Simulation summary

Compound; System; Theory; Remark; Result
beta-SiC; substitutional Ag impurity at the Si site, 3C polytype, charge -1, spin 1, about C3v symmetry, nucleus: C with 4 Si at 1.87 to 1.89 Å, 2.91 Å from the atom with the most spin, mean of 3 alike; r2SCAN on HSE06 geometries; in a test radical the isotropic part was over 25% off the all-electron value; "¹³C Fermi contact term a 4.09 MHz; dipolar ¹³C hyperfine coupling constant T (A∥ = a_iso + 2T) 1.36 MHz"
diamond (C); substitutional Li, charge +1, spin 1, about C3v symmetry, nucleus: C with 3 C at 1.51 Å and 1 Li at 2.24 Å, 2.78 Å from the atom with the most spin; DD-PBE0 on HSE06 geometries; may be spin-contaminated; "¹³C Fermi contact term a -28.6 MHz; dipolar ¹³C hyperfine coupling constant T (A∥ = a_iso + 2T) -14.8 MHz; spin density integrated over the atom's Voronoi cell -0.274 electrons"